r²SCAN with independent particles and HSE06's gap gives NaAs (P2<sub>1</sub>2<sub>1</sub>2<sub>1</sub>) a photovoltaic efficiency limit for an absorber thickness of 100 nm of 21.1 %.
an independent-particle absorption spectrum (r²SCAN+rVV10, shifted to HSE06's gap) gives NaSnI<sub>3</sub> (R3c) a photovoltaic efficiency limit for an absorber thickness of 100 nm of 15.2 %, a birefringence (λ = 589 nm) of 0.018, a refractive index n (λ = 589 nm) of 2.82 and a calculated absorption onset offset E<sub>onset</sub> − E<sub>g</sub> of 0.07 eV.